Simulation summary

| formula | system | functional | remark | result |
|---|---|---|---|---|
| C on Si's site near the interface of nitrided SiO2 on the polar faces of 4H-SiC | 1.1 Å into the 4H-SiC from interface 2, the C face, (000-1), of 4H-SiC against nitrided SiO2, at a site bonded to 2 C + 2 N | TASK | one site in one model; the same calculation in HSE06 missed its lab check | effective correlation energy U for defect charge q = -2 1.42 eV |
| O-vacancy defect near the interface of an amorphous La2O3 film on amorphous HfO2 | layer: amorphous La2O3, distance from interface 1: 4.9 Å, bonded atoms: 4 La | TASK | one site in one model; not converged with the cell's size; the same calculation in HSE06 missed its lab check | effective correlation energy U for defect charge q = 0 0.18 eV |
| Zn_Hf defect near the interface between amorphous HfO2 and the amorphous InGaZnO4 beneath it | layer: amorphous HfO2, distance from interface 2: 0.5 Å, bonded atoms: 8 O | HSE06 | one site in one model; involves a charge at which the stack's own anions bond to each other; not converged with the cell's size; this method missed its lab check | effective correlation energy U for defect charge q = -1 -0.11 eV |
| aluminum vacancy near the Al2O3/Al0.25Ga0.75N(0001) interface | 3.4 Å into the Al0.25Ga0.75N from interface 1 (Ga-face (0001) Al0.25Ga0.75N against Al2O3), site bonded to 4 N | HSE06 | one site in one model; this method missed its lab check | effective correlation energy U for defect charge q = -1 0.48 eV; effective correlation energy U for defect charge q = -2 0.62 eV |
| interstitial O near the interface of Si2N2O on Si(001) | 4.4 Å into the amorphous Si2N2O from interface 1, bonded to 2 Si at charge 0, bonded to 3 Si at charge -2 | HSE06 | one site in one model; includes a wider rearrangement of the stack; not converged with the cell's size; this method missed its lab check | effective correlation energy U for defect charge q = -1 -2.33 eV |
| an N vacancy near the interface of Al2SiO5 on GaN(0001) | 3.5 Å into the GaN from interface 2, the N face, (000-1), of GaN against Al2SiO5, at a site bonded to 4 Ga | HISS | one site in one model; not converged with the cell's size; an unsure charge correction; the same calculation in HSE06 missed its lab check | effective correlation energy U for defect charge q = +2 -0.24 eV; effective correlation energy U for defect charge q = +1 2.54 eV |
| As on Si's site near the interface of SiO2 on Si0.75Ge0.25(001) strained to Si | layer: amorphous SiO2, distance from interface 1: 1.2 Å, bonded atoms: 4 O | HISS | one site in one model; includes a wider rearrangement of the stack; the defect moves or rebonds away from this site; the same calculation in HSE06 missed its lab check | effective correlation energy U for defect charge q = 0 0.15 eV |
| H interstitial near the interface of a-Al2O3 and the (-201) face of β-phase Ga2O3 | 0.2 Å into the β-Ga2O3 from interface 1, bonded to 1 O at charge +1, bonded to 3 Al at charge -1 | HSE06 | one site in one model; includes a wider rearrangement of the stack; not converged with the cell's size; this method missed its lab check | effective correlation energy U for defect charge q = 0 -3.05 eV |
| interstitial-type O defect near the boundary of non-crystalline Al2O3 on non-crystalline SiO2 | within amorphous Al2O3, 2.0 Å off interface 1, attached to 3 Al in charge state q = +2, to 4 Al in charge state q = -2 | HSE06 | one site in one model; includes a wider rearrangement of the stack; the defect moves or rebonds away from this site; not converged with the cell's size; an unsure charge correction; this method missed its lab check | effective correlation energy U for defect charge q = -1 -0.96 eV |
| Sn_Si in the vicinity of the Si4O5N2/Si(001) interface | mixed N/O coordination (1 N, 3 O), 1.2 Å inside a-Si4O5N2 from interface 2 | HISS | one site in one model; includes a wider rearrangement of the stack; the same calculation in HSE06 missed its lab check | effective correlation energy U for defect charge q = -1 -2.36 eV |
| Si vacancy defect near the (001) Si/HfO2 interface | 1.6 Å into the Si from interface 2, the lower (001) face of Si against HfO2, at a site bonded to 4 Si | HISS | one site in one model; a nearby site is lower; a lower state of another sort isn't counted; the defect moves or rebonds away from this site; includes a wider rearrangement of the stack; not converged with the cell's size; a charge may be bound only by the small cell; the same calculation in HSE06 missed its lab check | effective correlation energy U for defect charge q = 0 -1.37 eV |
| a Ga vacancy near the interface of HfO2 on GaAs(110) | 3.3 Å into the GaAs from interface 2, the lower (110) face of GaAs against HfO2, at a site bonded to 4 As | HISS | one site in one model; the defect moves or rebonds away from this site; includes a wider rearrangement of the stack; not converged with the cell's size; the same calculation in HSE06 missed its lab check | effective correlation energy U for defect charge q = +2 -0.68 eV; effective correlation energy U for defect charge q = +1 1.04 eV |
| vacancy on the Si site near the interface of the ZrO2/SiO2 layers on Si(001) | site coordinated to 4 Si in the Si layer, 1.7 Å below its upper (001) interface with SiO2 (interface 1) | TASK | one site in one model; a nearby site is lower; a lower state of another sort isn't counted; includes a wider rearrangement of the stack; not converged with the cell's size; the same calculation in HSE06 missed its lab check | effective correlation energy U for defect charge q = -1 0.63 eV |
| interstitial O near the interface of amorphous HfO2 on amorphous InGa3Zn2O8 | 0.0 Å into the amorphous HfO2 from interface 2, bonded to 2 O at charge +2, bonded to 2 Hf + 1 In + 1 Zn at charge -2 | HISS | one site in one model; includes a wider rearrangement of the stack; the defect moves or rebonds away from this site; not converged with the cell's size; the same calculation in HSE06 missed its lab check | effective correlation energy U for defect charge q = -1 -0.45 eV |
| Ge vacancy defect near the (001) Ge/GeO2 interface | 7.9 Å deep on the Ge side of interface 1, 4 Ge bonds at the site | r2SCAN | one site in one model; not converged with the cell's size; the same calculation in HSE06 missed its lab check | effective correlation energy U for defect charge q = 0 0.32 eV; effective correlation energy U for defect charge q = -1 0.14 eV; effective correlation energy U for defect charge q = -2 0.51 eV |
| O-vacancy defect near the interface of an amorphous ZrO2 film on amorphous SiO2 | layer: amorphous ZrO2, distance from interface 2: 4.7 Å, bonded atoms: 2 Zr | HSE06 | one site in one model; includes a wider rearrangement of the stack; not converged with the cell's size; an unsure charge correction; a lower structure may be missing; this method missed its lab check | effective correlation energy U for defect charge q = +1 -0.27 eV |